K2RhOs3O12 (space group R-3m) was studied in DFT-r2SCAN, where its main component Vzz of the EFG tensor at Os equals 17.8 ×10²¹ V/m², its EFG asymmetry (Os) equals 0.88, its abs(CQ) for Os equals 371 MHz and its Os NQR frequency ν_NQR (highest line) equals 208 MHz.
Within r2SCAN+U+rVV10, CrRhBr6 (space group C2) is found to have a u_rms(Br) along a at 298 K of 0.115 Å, an RMS atomic displacement (Br, b axis, 298 K) of 0.115 Å and a Br c-axis RMS displacement at 298 K of 0.125 Å.
Ir-193 Moessbauer spectrometry of SrIr2Zn5 (space group Immm) was studied in DFT-r2SCAN, where its nuclear quadrupole splitting of Ir equals 0.99 mm/s, its main component Vzz of the EFG tensor at Ir equals 6.15 ×10²¹ V/m² and its EFG asymmetry (Ir) equals 0.51.
Within DFT-r2SCAN, the 193Ir Mössbauer spectrum of La2Ni4IrGe3 (space group P-4m2) is found to have a nuclear quadrupole splitting of Ir of 0.29 mm/s, a main component Vzz of the EFG tensor at Ir of 1.87 ×10²¹ V/m² and an EFG asymmetry (Ir) of 0.00.
Cs3CrH6 (space group Fm-3m) was studied in r2SCAN+SOC, where its magneto-crystalline anisotropy energy density K_MCA equals -0.013 MJ/m³ and its MAE equals -0.016 meV per magnetic atom.
Within r2SCAN+rVV10, monolayer SnS supported on Ta (110) (remark: the sheet didn't stay whole) is found to have a vertical distance between the monolayer and the surface of 1.734 Å.
Cs2IrCl2F4 (space group I4/mmm) was studied in r2SCAN+rVV10, where its magnitude of the spin contribution to the iridium magnetic moment in the presence of SOC equals 0.21 μ_B and its net spin magnetic moment including spin–orbit interaction equals 0.37 μB per formula unit.
Within GW (G0W0 from r2SCAN), half-Heusler LuNiSb is found to have a calculated minimum direct band gap of 1.41 eV, a calculated SOC-corrected band gap of 0.46 eV and a calculated smallest direct gap including spin–orbit coupling (SOC) of 1.34 eV.